DFT results

Formula; System; Method; Remark; Result
α-cristobalite SiO2(101) with 4.9 single silanols per nm²; "reaction Si-O-H* + AlMe3 → Si-O-AlMe2* + CH4 (next cycle's ligand exchange; following O-H* + SiCl4 → O-SiCl3* + HCl and then O-SiCl3* + H2O → O-SiCl2(OH)* + HCl and then O-SiCl2(OH)* + H2O → O-SiCl(OH)2* + HCl and then O-SiCl(OH)2* + H2O → O-Si(OH)3* + HCl; the grafted Si is bonded to one O of the surface), 1.63 nm² cell"; transition-state theory on r²SCAN+rVV10; this method missed its lab check on barriers; "log10 of the rate constant (s⁻¹) for reaction from the adsorbed state at 100 °C 7.0; log10 of the rate constant (s⁻¹) for reaction from the adsorbed state at 200 °C 8.4; log10 of the rate constant (s⁻¹) for reaction from the adsorbed state at 300 °C 9.2; log10 of the rate constant (s⁻¹) for reaction from the adsorbed state at 400 °C 9.8"
β-Si3N4(0001) with NH2 and NH coverages of 6.0 and 6.0 nm⁻²; "etch step (*N)2(*NH)GeF + HCl(g) → (*N)2GeClF···*NH2 (HCl adding across the Ge-N back bond (to *NH); Ge in place of the reacting Si atom), 1.50 nm² slab model"; transition-state theory on RPBE//r²SCAN+rVV10; "r2SCAN+rVV10 missed its lab check on barriers; a higher saddle may lie on the way; a proton is already shared or passed in the adsorbed state"; "log10 of the rate constant in s⁻¹ for reaction from the adsorbed state at 25 °C -6.0; log10 of the rate constant in s⁻¹ for reaction from the adsorbed state at 250 °C 2.2; log10 of the rate constant in s⁻¹ for reaction from the adsorbed state at 600 °C 6.6"
clean Ge(100)-p(2×2) with buckled dimers; "reaction AlMe2* → AlMe* + Me* (further dissociation; following AlMe3 → AlMe2* + Me*; the grafted Al is bonded to two Ge of the surface), lateral cell area of 1.28 nm²"; transition-state theory on RPBE//r²SCAN+rVV10; not checked against measurements; "log10[k(100 °C)/s⁻¹] 1.0; log10[k(200 °C)/s⁻¹] 3.4; log10[k(300 °C)/s⁻¹] 4.9; log10[k(400 °C)/s⁻¹] 6.0"
bare wurtzite ZnO(10-10); reaction NH3 → NH2* + H* (dissociative adsorption), lateral cell size 1.34 nm²; transition-state theory on HSE06-D3(BJ)//r²SCAN+rVV10; r2SCAN+rVV10 missed its lab check on barriers; "log10 of the rate constant (s⁻¹) for reaction from the adsorbed state at 100 °C 3.0; log10 of the rate constant (s⁻¹) for reaction from the adsorbed state at 200 °C 5.2; log10 of the rate constant (s⁻¹) for reaction from the adsorbed state at 300 °C 6.5; log10 of the rate constant (s⁻¹) for reaction from the adsorbed state at 400 °C 7.5"
bare Rh(111) facet; "reaction WF5* → WF4* + F* (further dissociation; following WF6 → WF5* + F*; the grafted W is bonded to three Rh of the surface), lateral cell area of 0.99 nm²"; transition-state theory on r²SCAN+rVV10; "not checked against measurements; r2SCAN+rVV10's magnetism here may be an artefact"; "log10[k(100 °C)/s⁻¹] 7.2; log10[k(200 °C)/s⁻¹] 8.4; log10[k(300 °C)/s⁻¹] 9.2; log10[k(400 °C)/s⁻¹] 9.7"
bare TiN film surface, (100) orientation; "reaction InMe2* → InMe* + Me* (further dissociation; following InMe3 → InMe2* + Me*; the grafted In is bonded to one N of the surface), lateral cell area of 1.16 nm²"; transition-state theory on r²SCAN+rVV10; "not checked against measurements; its electronic state is in doubt; the reference surface relaxed to a lower form"; "log10[k(100 °C)/s⁻¹] 11.0; log10[k(200 °C)/s⁻¹] 11.4; log10[k(300 °C)/s⁻¹] 11.6; log10[k(400 °C)/s⁻¹] 11.7"
Nb(110) at a terrace loading of 0.8 F/nm²; etch step *NbF3 + *F → NbF4(g) (the Nb is an adatom, and takes F from the terrace), A = 1.23 nm² per surface cell; transition-state theory on rev-vdW-DF2//r²SCAN+rVV10; "not checked against measurements; a higher saddle may lie on the way; the products lie above the transition state"; "lg(k/s⁻¹) for passage over the barrier at 25 °C 8.3; lg(k/s⁻¹) for passage over the barrier at 250 °C 10.4; lg(k/s⁻¹) for passage over the barrier at 600 °C 11.5"
bare (0001) surface of α-Al2O3; reaction BCl3 → BCl2* + Cl* (dissociative adsorption), lateral cell area of 1.37 nm²; transition-state theory on r²SCAN+rVV10; this method missed its lab check on barriers; log10 of the rate constant in s⁻¹ from the adsorbed state at 100 °C 12.0
bare r-TiO2(110) (r = rutile); ligand transfer O* + MoF6 → O-MoF5* + F*, which hands F to a top Ti atom (originally bonded to 5 O), A = 1.15 nm² per surface cell; transition-state theory on rev-vdW-DF2//r²SCAN+rVV10; "not checked against measurements; a barrierless path may exist; its electronic state is in doubt; sensitive to the slab's thickness"; "log10 of the rate constant (s⁻¹) from the adsorbed state at 150 °C 6.2; log10 of the rate constant (s⁻¹) from the adsorbed state at 250 °C 7.3; log10 of the rate constant (s⁻¹) from the adsorbed state at 350 °C 8.0"